formula; symmetry; case; method; remark; result
GeSi3O8; C2; +1% (001) biaxial strain; HSE06@PBE; -; theoretical Eg 6.55 eV
defect chalcopyrite zinc gallium selenide; I-4; -; PBE; -; formation enthalpy -0.65 eV per atom
Li2YBiS4; C2/m; -; vdW-DF; -; formation enthalpy -1.50 eV per atom
Zn7GeO8; Cm; -; rev-vdW-DF2; doubtful: the gap is so narrow that the bands may be crossed or inverted; theoretical min. direct gap 0.938 eV